Simulation summary

Task: estimate the r²SCAN+rVV10//rev-vdW-DF2 result for HCOO* → CO₂* + H* on Rh(111) precovered with 11.9 F/nm² (1.01 nm² cell) (remark: not checked against measurements; the slab's lower magnetic state isn't used).
Answer: ΔEr (each adsorbed species calculated separately) -0.39 eV

Q: What does optB88-vdW//rev-vdW-DF2 give for the reaction cyclo[CH(CH(CH3)2)CH2CH2CH(CH3)CH2CH2]* → cyclo[C(CH(CH3)2)CH2CH2CH(CH3)CH2CH2]* + H* on Ru(10-15) (remark: not checked against measurements)?
A: The ΔEr (each adsorbed species calculated separately) is -0.07 eV.